ScHfZrN3 in P3m1, #156 | DFT (r2SCAN) | crystallographic density Dx 8.46 g/cc | signed distance to the hull of all other phases (positive above) 22 meV atom⁻¹ | cohesive energy 7.12 eV atom⁻¹ | DOS at the Fermi level 0.25 per eV per atom
(NH4)2PbBiTe2F3 in R3m, #160 | DFT (r2SCAN) | crystallographic density Dx 4.76 g/cc | signed distance to the hull of all other phases (positive above) 39 meV atom⁻¹ | cohesive energy 3.29 eV atom⁻¹
monoclinic CuO in C2/c | r2SCAN+U | crystallographic density Dx 6.15 g/cc | signed distance to the hull of all other phases (positive above) -148 meV atom⁻¹ [observed: density = 6.5 g/cm³ (tenorite, mineral specific gravity)]
Nb3Tc4Ga2 in I4/mmm, #139 | DFT (r2SCAN) | crystallographic density Dx 9.68 g/cc | cohesive energy 5.84 eV atom⁻¹ | DOS at the Fermi level 0.917 per eV per atom